DFT results

Crystal; Symmetry; Theory; Result
V3W; P4/mmm; DFT-PBEsol; "average DOS within approximately ±0.2 eV of the Fermi level 1.385 states/eV per atom; average vF 3.975 10⁵ m/s; direction-averaged Drude plasma frequency 7.620 eV; in-plane Drude plasma frequency 7.546 eV; Drude plasma energy ħω_p along the c axis 7.766 eV; ρ × λ (directional average) 4.308 10⁻¹⁶ Ω m²"
TaRbN2; R-3m, #166; DFT-PBEsol; hole effective mass (harmonic mean over directions) 0.338 m0